[r²SCAN+D3(BJ)] Bi10Te3 (space group R-3m, #166), neutral antisite Bi on the Te sublattice (6-fold site), in the bismuth-rich limit, using a cell of 52 atoms: defect formation energy = 0.32 eV
[r2SCAN] InAl4P2As3 (space group Cm), neutral As vacancy (site 3 of 3), 30-atom cell, from the pure elements: defect formation energy = 4.77 eV
[SOGGA] V3GaN (space group Cmcm, #63), neutral missing vanadium atom (site 1 of 2), relative to the pure elements, supercell of 30 atoms (remark: doubtful: it includes the strain energy of another functional's geometry): defect formation energy = 2.58 eV
[MACE-MPA-0 (machine-learned potential)] Rh4Co (space group I4/m, #87), neutral missing Co atom, in the cobalt-rich limit, using a cell of 30 atoms: defect formation energy = 1.53 eV
[PBEsol] TiNiZnIn (space group F-43m), neutral Ni vacancy, 32-atom cell, from the pure elements: defect formation energy = 1.22 eV
[MS-PBEl] ordered ScSe0.8S0.2 (space group Immm, #71), neutral missing Se atom (site 2 of 2), relative to the pure elements, supercell of 30 atoms (remark: doubtful: it includes the strain energy of another functional's geometry): defect formation energy = 3.35 eV
[optPBE-vdW] HfTiCu2Ge4 (space group P4mm, #99), neutral missing Ti atom, relative to the pure elements, supercell of 32 atoms (remark: doubtful: it includes the strain energy of another functional's geometry): defect formation energy = 2.68 eV
[LDA] Fe2AlSi (space group Pm-3m, #221), neutral missing Si atom (site 1 of 2), relative to the pure elements, supercell of 32 atoms (remark: doubtful: it includes the strain energy of another functional's geometry): defect formation energy = 3.71 eV
[HSE06] LaGaAl3 (space group I4mm), neutral Al vacancy (5-fold site), 45-atom cell, from the pure elements (remark: doubtful: it includes the strain energy of another functional's geometry): defect formation energy = 0.41 eV
[vdW-DF-C09] ZrNiSi (space group Imm2), neutral C interstitial, 24-atom cell, from the pure elements (remark: doubtful: it includes the strain energy of another functional's geometry): defect formation energy = 0.51 eV
[PBEsol] Ba3Ti2SnO9 (space group P-3m1), neutral O interstitial, 30-atom cell, from the pure elements: defect formation energy = 1.76 eV
[PBEsol] CoNi3Si8 (space group Fmmm), neutral Co-on-Si antisite, 24-atom cell, from the pure elements: defect formation energy = 0.84 eV
[r2SCAN] FeCo6Ge (space group P-6m2, #187), neutral H at an interstitial site, relative to the pure elements, supercell of 24 atoms: defect formation energy = -0.04 eV
[MACE-MPA-0 (machine-learned potential)] LiYS2 (space group I41/amd, #141), neutral antisite Y on the Li sublattice, relative to the pure elements, supercell of 32 atoms: defect formation energy = -1.39 eV
[vdW-DF-cx] Co2AgCu2Al5 (space group Cm, #8), neutral missing Al atom (6-fold site), relative to the pure elements, supercell of 30 atoms (remark: doubtful: it includes the strain energy of another functional's geometry): defect formation energy = 2.69 eV
[r2SCAN] ordered Mg0.875Zn0.125 (space group P3m1, #156), neutral missing Mg atom (site 3 of 3), in the magnesium-rich limit, using a cell of 72 atoms: defect formation energy = 0.85 eV
[PBEsol] Sr2LaMn2O7 (space group I4mm, #107), neutral missing O atom (site 4 of 5), relative to the pure elements, supercell of 48 atoms: defect formation energy = 3.82 eV
[mBEEF] MgHfNi4 (space group F-43m), neutral Hf vacancy, 24-atom cell, from the pure elements (remark: doubtful: it includes the strain energy of another functional's geometry): defect formation energy = 2.98 eV
[HSE06] Y2IrIn (space group P4/mmm), neutral Y-on-Ir antisite, 32-atom cell, from the pure elements (remark: doubtful: it includes the strain energy of another functional's geometry): defect formation energy = 2.78 eV
[PBEsol] WMo2Ru5 (space group Fmm2, #42), neutral antisite Ru on the W sublattice, relative to the pure elements, supercell of 32 atoms: defect formation energy = 0.28 eV
[r²SCAN+rVV10] NbW3SSe7 (space group Pm), neutral Se vacancy (site 2 of 7), 24-atom cell, from the pure elements: defect formation energy = 3.50 eV
[WC] CsC2O2 (space group C2/m, #12), neutral H at an interstitial site, relative to the pure elements, supercell of 40 atoms (remark: doubtful: it includes the strain energy of another functional's geometry): defect formation energy = 1.33 eV
[MS0] RuPt12Pd3 (space group P4/mmm, #123), neutral C at an interstitial site, relative to the pure elements, supercell of 32 atoms (remark: doubtful: it includes the strain energy of another functional's geometry): defect formation energy = 2.16 eV
[r2SCAN] RuPtZnAl (space group F-43m), neutral Al vacancy, 32-atom cell, from the pure elements (remark: doubtful): defect formation energy = 4.19 eV
[PET-OMat-S (machine-learned potential)] SrPdNiSb2 (space group P4/nmm, #129), neutral missing Ni atom, relative to the pure elements, supercell of 30 atoms: defect formation energy = 0.18 eV
[PET-OMAD-S (machine-learned potential)] PtS2 (platinum disulphide), neutral antisite Pt on the S sublattice in a sheet, in the sulfur-rich limit, using a cell of 36 atoms: defect formation energy = 3.89 eV
[SevenNet-l3i5 (machine-learned potential)] Li2TlAlSe4 (space group I-4, #82), neutral missing Li atom (site 1 of 2), relative to the pure elements, supercell of 32 atoms: defect formation energy = 2.56 eV
[HSE06] Y5RhAu4 (space group P4/mmm, #123), neutral antisite Y on the Au sublattice (8-fold site), relative to the pure elements, supercell of 40 atoms (remark: doubtful: it includes the strain energy of another functional's geometry): defect formation energy = 3.14 eV
[r2SCAN] Al6P3AsSb2 (space group Pm, #6), neutral antisite As on the Sb sublattice (site 1 of 2), relative to the pure elements, supercell of 24 atoms: defect formation energy = -0.82 eV
[HSE06] ZrPdIn2 (space group P4/mmm, #123), neutral antisite Zr on the Pd sublattice, relative to the pure elements, supercell of 32 atoms (remark: doubtful: it includes the strain energy of another functional's geometry): defect formation energy = 2.00 eV
[r²SCAN+rVV10] TaCo2Cu (space group P4/mmm), neutral Ta-on-Co antisite, 32-atom cell, from the pure elements (remark: doubtful: it includes the strain energy of another functional's geometry): defect formation energy = 1.70 eV
[PBEsol] K3Pt2O4 (space group Cmcm, #63), neutral missing Pt atom (site 1 of 2), relative to the pure elements, supercell of 36 atoms: defect formation energy = 2.07 eV